Task: estimate the DD-PBE0 on HSE06 geometries result for interstitial As (Asᵢ) in zinc-blende GaAs (space group F4̄3m) (charge 0, spin 1/2, about Cs symmetry, nucleus: As with 1 As at 2.38 Å and 3 Ga at 2.38 to 2.59 Å, part of the defect, 2.38 Å from the atom with the most spin) (remark: the isotropic part lacks core polarization).
Answer: Fermi contact hyperfine constant of ⁷⁵As -30.7 MHz and ⁷⁵As anisotropic HFCC (A∥ − A_iso)/2 82.3 MHz